Calculated properties

Compound  Case  Functional  Remark  a-axis lattice parameter [Å]  Cell length c [Å]
Gd-doped layered hexagonal AlN (8.33% of cation sites, layers held flat)  in-plane lattice fixed to that of wurtzite (0001) at -2% biaxial strain, one Al44Gd4N48 special quasirandom structure  PBEsol  not checked against measurements  3.113  4.688